crystal; symmetry; case; method; remark; effective mass of electrons [m_e]
SI2; P4_2/mnm, No. 136; lattice fixed to that of SeI2; rev-vdW-DF2; -; 0.33
Cs2SrV4O12; P4/mmm, No. 123; -; r2SCAN; -; 2.39
Cd3STe2; Cm, No. 8; +2.4% equibiaxial strain in (001); r²SCAN+rVV10; -; 0.09
HfGeSiN4; I2_12_12_1, No. 24; -; PBEsol; doubtful; 0.64
YInTe2Cl2; -; atomically thin sheet, biaxial in-plane strain ε = +1.2%; revPBE; -; 0.79
Cs2Sn2Cl3Br3; P4mm; -; PW91; -; 0.15
AlSe; -; atomically thin sheet, uniaxial Δa/a0 = +1.5%, with a the shortest lattice vector; WC; -; 0.32
Cs2SnI6; Fm-3m, No. 225; -; r2SCAN; -; 0.25
CsPb2I5; I4/mcm, No. 140; -; LDA; doubtful; 0.35
Ti5SiN8; I-4, No. 82; -; GLLB-SC; -; 1.27
Ge3Si3N8; Pm, No. 6; -; PBEsol; -; 0.38
Mg2ZrGeO6; Pmm2, No. 25; -; LDA; -; 0.40
In3Ga3AlP7; R3m, No. 160; -; PBE+D3(BJ); -; 0.08
SnSi6C7; R3m, No. 160; -; r2SCAN; -; 0.39
Zn2HfSiO6; R3, No. 146; -; PBEsol; -; 0.36
SrPbTi2O6; P4/mmm, No. 123; -1% equibiaxial strain in (001); PBE; doubtful; 0.64
CuLaC2O6; R-3; -; r2SCAN; -; 1.86
K2SbNbO6; Pmm2, No. 25; -; LDA; -; 0.23
GeSO3; P21/m; -; PBEsol; -; 0.77
Mg2ZnO3; P-3m1; +1% biaxial strain in the (11-20) plane; PBEsol+D3; -; 0.30
In3BP4; P-43m, No. 215; -; r2SCAN; -; 0.26
KAgBr2; P-3m1; -; LDA; -; 0.28
Sc2NAs; P3m1, No. 156; -; PBEsol; -; 1.00
Sn3PO4F3; R3, No. 146; +1% equibiaxial strain in (0001); PBE; -; 0.86